Formula, Symmetry, Theory, Shear elastic modulus [GPa], Young modulus [GPa]
Sc2ZrCo, Pnma, PBEsol, 31, 83
NdPt2Si2, "P4/nmm, #129", r²SCAN, 57, 152
Rh2TaGa, I4/mmm, r²SCAN, 84, 226
Li2ZnGeO4 (lithium zinc germanate), "Pc, #7", r²SCAN+rVV10, 45, 116